Simulation summary

At the BLYP level, the half-Heusler TiFeSb(110) surface (film thickness 8.3 Å) shows a magnetic moment per atom of 0.32 μB/atom.
At the DFT-PBEsol level, the (110) surface of Ru2FeSn (space group Fm-3m) (8.7 Å film) shows a magnetic moment per atom of 0.90 μB/atom.
At the vdW-DF level, the (100) surface of D022 VAl3 (space group I4/mmm) (7.5 Å film) shows a magnetic moment per atom of 0.13 μB/atom.
According to DFT (r2SCAN), the Co2AgCu(110) surface (space group P4mm, tetragonal) (film thickness 7.6 Å) has a magnetic moment per atom of 0.94 μB/atom.
At the rVV10 level, a nanosheet of CdCl2-type CoCl2 (N = 2 layers) shows a magnetic moment per atom of 1.00 μB/atom.
According to vdW-DF-cx, a nanosheet of VSnS4 (space group P2/m, monoclinic) (N = 2 layers) has a magnetic moment per atom of 0.11 μB/atom.
According to DFT-PBE, a (0001) thin film of Fe (ca. 10 Å thick, outermost iron exchanged for cobalt) (remark: doubtful) has a magnetic moment per atom of 0.73 μB/atom.
According to DFT-PBE, the (001) surface of beta-FeB (space group Pnma) (8.0 Å film) has a magnetic moment per atom of 0.90 μB/atom.